Calculated properties

- cubic Zr-Ru-Ni-In compound ZrRuNiIn [F-43m]: HSE06 density of states within about 0.4 eV of the Fermi level 0.545 states/eV per atom
- (001) orthorhombic V-Ir compound V11Ir surface [Immm], 18.7-Å-thick slab: HSE06 calculated band gap 0.00 eV
- orthorhombic W-Ta-Ru compound WTa2Ru5 [Fmm2]: HISS density of states within about 0.4 eV of the Fermi level 0.532 states/eV per atom
- beta-AgI [P63mc]: PBEsol lattice constant a 4.558 Å, lattice constant c 7.449 Å, density 5.818 g/cm³, mean distance to the nearest neighbour 2.791 Å, mean distance from Ag to its 4 nearest neighbours 2.792 Å [experimental value: a = 4.592, c = 7.51 Å (wurtzite), density 5.67 g/cm³ (β, wurtzite)]
- monoclinic Sr5N2SeS [Cm]: SG4 mean electron mass 0.25 electron masses
- cubic Ni6In2C (nickel indium carbide) [Fm-3m], neutral C vacancy, simulation box of 36 atoms: HISS density of states within about 0.4 eV of the Fermi level 0.294 states/eV per atom
- Y4ScSe4 [I4/m], (110) surface, 18.5 Å film: SevenNet-l3i5 (machine-learned potential) surface energy 0.51 J/m²
- trigonal Cr2NbMoN4 (chromium niobium molybdenum nitride) [P3m1], (11-20) slab, 4.2-Å-thick slab: PBEsol surface energy 2.70 J/m²
- tetragonal CdSn4Te5 (cadmium tin telluride) [I4/m], (100) slab, 9.8-Å-thick slab: PBEsol mean distance to the nearest neighbour 2.958 Å, distance between the film's outermost nuclei 8.873 Å, shortest distance between two atoms 2.906 Å
- hexagonal trititanium aluminide [P6_3/mmc], substitutional Cu impurity at the Al site, substitution level 1/12: r2SCAN (remark: doubtful: the moment doesn't fit the electron count, so bands are partly filled on this k-mesh) net spin moment of the cell 3.022 μB, largest spin moment on one atom 0.686 μB
- (10-11) rhombohedral Zr-Fe compound Zr6Fe7 surface [R-3m], 4.2-Å-thick slab: PBEsol mean distance to the nearest neighbour 2.452 Å, distance between the film's outermost nuclei 3.827 Å, shortest distance between two atoms 2.266 Å
- hexagonal Cs-Sn-Bi compound CsSnBi [P6_3mc]: r2SCAN energy of formation -0.37 eV per atom
- trigonal Ca-Mg-Y compound Ca3Mg4Y2 [P-3m1]: HISS density of states within about 0.2 eV of the Fermi level 0.642 states/eV per atom
- monoclinic MnSnS4 (manganese tin sulfide) [P2/m]: HSE06 calculated band gap 0.00 eV
- monoclinic La6AsP2Se3 [C2/m], neutral P-on-Se antisite defect (site 1 of 2), vs. pure elements, 36 atoms/cell: PBEsol defect formation energy 0.94 eV
- YPtPdIn [P-3m1], neutral Y-on-In antisite (next to 6 Pd), 32-atom cell: r2SCAN density of states within about 0.4 eV of the Fermi level 0.485 states/eV per atom